Computed values

crystal, case, functional, mean oxygen-zinc bond length to the surface before the kick [Å], pre-recoil Bader charge QB of the O that receives the kick [e], mean Bader charge on the bonded Zn neighbors before the kick [e]
"fluorinated wurtzite ZnO(0001), with 5.6 bridging F per nm²", "recoil ejection of O from the surface, O bonded to 4 Zn atoms of the slab and 1.69 Å lower than the highest atom, initial velocity along the outward normal, 1.08 nm² supercell, T = 0 K", r2SCAN, 2.02, -1.25, 1.32